- monoclinic zirconium dioxide (P2_1/c), O vacancy, charge +1, spin 1/2, on the O site with 3 Zr at a mean 2.09 Å, about C1 symmetry, nucleus: Zr with 6 O at 2.05 to 2.17 Å, 4.15 Å from the atom with the most spin: hybrid DFT (HSE06) (remark: not checked against measurements) ⁹¹Zr nuclear quadrupole coupling constant (NQCC) -63.3 MHz, asymmetry parameter η 0.37
- gas-phase EI fragmentation pathway NiHCl + e⁻ → NiH + Cl⁺ + 2e⁻: CCSD(T)//ωB97X-D3(BJ) (remark: not checked against measurements) reaction threshold energy from thermochemistry at 0 K 16.28 eV